compound; space group; functional; remark; result
Zr₄ZnC₂Sb; P-6m2; MACE-MPA-0 (machine-learned potential); -; "G_VRH 59.28 GPa; aggregate Young's modulus Y (VRH) 152.5 GPa; c11 217.8 GPa; c12 95.08 GPa; c13 74.31 GPa; c33 164.6 GPa"
calcium zirconium manganese oxide Ca₂ZrMnO₆; Fm-3m; GGA-PBEsol; not the ground state; "G_VRH 50.23 GPa; aggregate Young's modulus Y (VRH) 138.1 GPa; c11 375.0 GPa; c12 88.62 GPa; c44 20.35 GPa; max. atomic spin moment ms 2.438 μ_B"
MnCo₄ intermetallic; I4/m; MEAM (force field); -; "G_VRH 73.86 GPa; aggregate Young's modulus Y (VRH) 196.1 GPa; c11 274.1 GPa; c12 141.6 GPa; c13 151.7 GPa; c33 263.5 GPa"
Tl₂In₂Br₅Cl; P1; PET-OMAD-S (machine-learned potential); -; "G_VRH 4.27 GPa; aggregate Young's modulus Y (VRH) 11.85 GPa; maximum zone-centre phonon frequency ω_max of the modelled cell 203.2 1/cm; ΔE_mix vs. R3 TlInCl₃ and R3 TlInBr₃ 0.147 meV/atom; ν (Hill average) 0.387; aggregate compressional wave velocity VP 2.115 km/s"
scheelite-type ScVO₄; -; GGA-PBEsol; -; "G_VRH 38.77 GPa; aggregate Young's modulus Y (VRH) 108.2 GPa; c11 298.5 GPa; c12 146.8 GPa; c13 110.7 GPa"
rubidium cesium fluoride RbCs₄F₅; C2/m; HSE06 hybrid DFT; -; "G_VRH 10.67 GPa; aggregate Young's modulus Y (VRH) 27.70 GPa; maximum zone-centre phonon frequency ω_max of the modelled cell 200.7 1/cm; ν (Hill average) 0.299; aggregate compressional wave velocity VP 2.908 km/s; transverse elastic wave velocity in the polycrystal 1.558 km/s"
Cd₃Ag₃Al₂ intermetallic; P-62m; PET-OMAD-S (machine-learned potential); -; "G_VRH 17.33 GPa; aggregate Young's modulus Y (VRH) 48.26 GPa; c11 100.6 GPa; c12 58.31 GPa; c13 57.59 GPa; c33 125.0 GPa"
PdCuIn₂ intermetallic; Fm-3m; MACE-MPA-0 (machine-learned potential); -; "G_VRH 12.94 GPa; aggregate Young's modulus Y (VRH) 37.11 GPa; c11 97.68 GPa; c12 90.40 GPa; c44 28.02 GPa; ν (Hill average) 0.433"
cesium tin telluride CsSnTe₃; P-1; r2SCAN meta-GGA; -; "G_VRH 4.91 GPa; aggregate Young's modulus Y (VRH) 12.74 GPa; maximum zone-centre phonon frequency ω_max of the modelled cell 203.7 1/cm; ν (Hill average) 0.298; aggregate compressional wave velocity VP 1.899 km/s; transverse elastic wave velocity in the polycrystal 1.018 km/s"
zirconium titanium nitride ZrTi₂N₃; P4/nmm; PET-OMat-S (machine-learned potential); -; "G_VRH 141.2 GPa; aggregate Young's modulus Y (VRH) 355.1 GPa; c11 436.9 GPa; c12 188.8 GPa; c13 119.9 GPa; c33 465.8 GPa"
LaTiAu2Ga; I-4m2; PET-MAD-S 1.6 (machine-learned potential); -; "G_VRH 29.19 GPa; aggregate Young's modulus Y (VRH) 80.27 GPa; c11 129.8 GPa; c12 95.92 GPa; c13 87.08 GPa; c33 166.8 GPa"
perovskite YRuO₃; -; MACE-MPA-0 (machine-learned potential); -; "G_VRH 49.63 GPa; aggregate Young's modulus Y (VRH) 137.0 GPa; ν (Hill average) 0.381; aggregate compressional wave velocity VP 6.182 km/s; transverse elastic wave velocity in the polycrystal 2.714 km/s; Debye characteristic temperature from elastic data 401.5 K"
CsRbCu₄V₂S₈; Pm; GGA-PBEsol; -; "G_VRH 11.83 GPa; aggregate Young's modulus Y (VRH) 30.59 GPa; maximum zone-centre phonon frequency ω_max of the modelled cell 484.4 1/cm; ΔE_mix vs. Ama2 RbCu₂VS₄ and Ama2 CsCu₂VS₄ 0.929 meV/atom; ν (Hill average) 0.292; aggregate compressional wave velocity VP 3.254 km/s"
CuHgGaTe3; Cm; GGA-PBEsol; -; "G_VRH 20.80 GPa; aggregate Young's modulus Y (VRH) 54.87 GPa; ν (Hill average) 0.319; aggregate compressional wave velocity VP 3.389 km/s; transverse elastic wave velocity in the polycrystal 1.748 km/s; Debye characteristic temperature from elastic data 189.4 K"
Mg₃Sc₄Ru intermetallic; P4/mmm; SevenNet-0 (machine-learned potential); doubtful: it relaxed to a cell whose proportions differ from the given one's by over 8%; "G_VRH 17.13 GPa; aggregate Young's modulus Y (VRH) 47.21 GPa; c11 99.83 GPa; c12 55.24 GPa; c13 58.20 GPa; c33 62.57 GPa"
calcium palladium zinc germanide CaPdZnGe; R3m; PET-MAD-S 1.6 (machine-learned potential); -; "G_VRH 25.21 GPa; aggregate Young's modulus Y (VRH) 67.13 GPa; c11 132.8 GPa; c12 77.08 GPa; c13 34.89 GPa; c33 79.11 GPa"